{"formula": "ordered Sn0.5Si0.5SSe", "sg": "#10", "case": "in the SnGeS2Se2 lattice", "xc": "PBE+D3(BJ)", "calculated E_g [eV]": 0.29}